Calculated properties

Crystal & System & Functional & Remark & Result \\
\hline
clean m-HfO$_2$($\bar{1}$11) & C atom (bonded to 3 F and C; one of 2 alike) of intact adsorbed hexafluoroacetylacetone (enol), adsorbed at an areal density of 0.76/nm² & r2SCAN on r2SCAN+rVV10 geometries & at best metastable, as a reacted form is lower & Bader charge of C (ground state) 1.85 e; Bader charge of C (with the core hole, counting its charge) 0.92 e; adsorbate's gain of Bader electrons with the core hole (which overstates the charge transfer) 0.18 \\
the Pd vacancy on Pd/Si-terminated Fe2P-type Pd2Si(11-21) & top atoms shifted to the lowest form found in the cut's own cell & GGA-PBEsol & the same calculation in r2SCAN missed its lab check on pure metals' adatoms; the crystal distorts easily, so it may depend on the cell; the path runs obliquely to this direction & migration barrier (along [11-2]) 1.22 eV; activation energy of diffusion, formation plus migration (along [11-2], stoichiometric crystal at 300 °C) 1.93 eV; migration barrier (across [11-2]) 1.22 eV; activation energy of diffusion, formation plus migration (across [11-2], stoichiometric crystal at 300 °C) 1.93 eV \\